Calculated properties

transition-state theory on optB88-vdW//r²SCAN+rVV10 run on amorphous Si3N4 with 4.3 NH2 and 4.3 NH per nm², reaction [C2H2N3]* + Ru(EtCp)2 → EtCp* + [C2H2N3]Ru(EtCp) (Ru(EtCp)2 = bis(ethylcyclopentadienyl)ruthenium) at a full inhibitor layer of 1,2,4-triazole (bound by triazole + NH2* → C2H2N3* + NH3; 3.4 per nm²), 1.16 nm² cell, gas at 10 Pa (remark: not checked against measurements; from a constrained structure, not a true saddle; its edge-sharing tetrahedra may be unusually reactive; one patch of a glass that a learned potential made; the final products' energy is unknown; the slab has a lower form; with estimated vibrations) finished: log10 of the net rate per site in s⁻¹, ignoring competing reactions (150 °C) = -45.1, log10 of the net rate per site in s⁻¹, ignoring competing reactions (250 °C) = -36.8, log10 of the net rate per site in s⁻¹, ignoring competing reactions (350 °C) = -31.1
transition-state theory on rev-vdW-DF2//r²SCAN+rVV10 run on amorphous Al2O3 surface with an OH density of 7.2 nm⁻², reaction O-H* + EtI → O-C2H5* + HI (EtI = iodoethane), 1.11 nm² cell, gas at 10 Pa (remark: this method missed its lab check on sticking probabilities; one patch of a glass that a learned potential made; other bonds change too; the slab has a lower form) finished: log10 of the net rate per site in s⁻¹, ignoring competing reactions (150 °C) = -3.0, log10 of the net rate per site in s⁻¹, ignoring competing reactions (250 °C) = -2.5, log10 of the net rate per site in s⁻¹, ignoring competing reactions (350 °C) = -2.1, log10 of the net rate per site in s⁻¹, ignoring competing reactions (450 °C) = -1.9
transition-state theory on rev-vdW-DF2//r²SCAN+rVV10 run on clean TiN(100), reaction Ru(EtCp)(dmpd) → Ru(EtCp)* + dmpd* (Ru(EtCp)(dmpd) = (2,4-dimethylpentadienyl)(ethylcyclopentadienyl)ruthenium) at a full inhibitor layer of butanal (bound by butanal → C4H7O* + ½ H2; 5.6 per nm²), less one molecule per cell,, 1.78 nm² cell, gas at 10 Pa (remark: not checked against measurements; from a constrained structure, not a true saddle; the final products' energy is unknown; with estimated vibrations) finished: log10 of the net rate per site in s⁻¹, ignoring competing reactions (150 °C) = -65.2, log10 of the net rate per site in s⁻¹, ignoring competing reactions (250 °C) = -53.0, log10 of the net rate per site in s⁻¹, ignoring competing reactions (350 °C) = -44.7
transition-state theory on r²SCAN+rVV10 run on NH2-terminated α-cristobalite SiO2(101) (4.9 NH2/nm²), reaction NH2* + aniline → NHPh* + NH3, 1.63 nm² cell, gas at 10 Pa (remark: this method missed its lab check on sticking probabilities; the slab has a lower form; the surface is metastable, as it has a lower form) finished: log10 of the net rate per site in s⁻¹, ignoring competing reactions (150 °C) = -10.6, log10 of the net rate per site in s⁻¹, ignoring competing reactions (250 °C) = -8.8, log10 of the net rate per site in s⁻¹, ignoring competing reactions (350 °C) = -7.6, log10 of the net rate per site in s⁻¹, ignoring competing reactions (450 °C) = -6.7